Simulation summary

According to r²SCAN with semicore states, the 14 Ga atoms in amorphous phase of In-Ga-Zn-O with 3:1:1 cation stoichiometry (pristine structure from quench run 7) (remark: such values missed their lab check; a learned potential made the glass) has a site-averaged absolute value of C_Q for ⁷¹Ga (all Ga sites) of 19.9 MHz, a magnitude of the ⁷¹Ga quadrupole coupling constant C_Q averaged over the 6 atoms with 4 O nearest neighbors of 20.7 MHz and a magnitude of the ⁷¹Ga quadrupole coupling constant C_Q averaged over the 8 atoms with 5 O nearest neighbors of 19.3 MHz.